Computed values

crystal, space group, case, method, remark, result
trigonal Ti₄CSb₂P, "P3̄m1, no. 164", -, LAK, -, density of states within about 0.2 eV of the Fermi energy 0.635 states/eV per atom
ScZrCuZn, P4mm, on the lattice of ScZrAuZn, HSE06, -, density of states within about 0.2 eV of the Fermi energy 0.832 states/eV per atom; mean Fermi velocity ⟨v_F⟩ 2.406 10⁵ m/s
monoclinic HfMnAu₄, "C2/m, no. 12", +3% shear strain between [010] and [100], HSE06, -, density of states within about 0.2 eV of the Fermi energy 0.274 states/eV per atom; DOS spin polarization near E_F 14.18 %; largest local spin magnetic moment μ_spin 4.538 Bohr magnetons; strain energy 3.830 meV/atom; τ_shear 2.246 GPa
trigonal Sc₂HfIr₂, "P3̄m1, no. 164", +2.25% uniaxial strain along [11-20], BLYP, -, "density of states within about 0.2 eV of the Fermi energy 0.624 states/eV per atom; strain energy 3.622 meV/atom; σ (uniaxial, tension positive) 2.535 GPa"
monoclinic Pd₄InGaAl₄, "C2/m, no. 12", at 9 GPa, MS-PBEl, -, density of states within about 0.2 eV of the Fermi energy 0.239 states/eV per atom
LaPdGe2Si, I4mm, -1% biaxial strain in the (100) plane, HISS, -, density of states within about 0.2 eV of the Fermi energy 0.202 states/eV per atom; strain energy 2.381 meV/atom; mean in-plane stress σ_∥ (positive = tensile) -2.050 GPa
orthorhombic Ru₂CoAl₃, "Cmmm, no. 65", -, PBEsol, -, density of states within about 0.2 eV of the Fermi energy 0.759 states/eV per atom; VRH shear modulus G 112.5 GPa; E_VRH 286.1 GPa; Poisson's ratio (Hill) 0.272; aggregate compressional wave velocity V_P 6.916 km s⁻¹; v_t (polycrystal) 3.873 km s⁻¹
HfTiBS, R3m, -, LDA, -, density of states within about 0.2 eV of the Fermi energy 0.472 states/eV per atom; mean Fermi velocity ⟨v_F⟩ 3.729 10⁵ m/s
tetragonal Y₂GaSi₂, "P4/mbm, no. 127", -, LDA, "doubtful: the k-mesh, or the interpolation on it, may be too coarse", density of states within about 0.2 eV of the Fermi energy 0.345 states/eV per atom
RuNiCu, P4mm, -, AM05, -, density of states within about 0.2 eV of the Fermi energy 1.241 states/eV per atom; DOS spin polarization near E_F -5.88 %; largest local spin magnetic moment μ_spin 0.325 Bohr magnetons
Ti4NiZn, P4/mmm, -, r²SCAN, -, density of states within about 0.2 eV of the Fermi energy 0.732 states/eV per atom; direction-averaged Drude plasma frequency 3.333 eV; Drude ħω_p (ab-plane component) 3.684 eV; intraband plasma frequency ω_p (E ∥ c) 2.486 eV; (ρλ)_avg over directions 14.25 10⁻¹⁶ Ω m²; basal-plane ρλ 11.64 10⁻¹⁶ Ω m²
trigonal Ti₃C₂N, "P3̄m1, no. 164", "+2.4% uniaxial strain along [1-100], other dimensions held", mBEEF, -, density of states within about 0.2 eV of the Fermi energy 0.225 states/eV per atom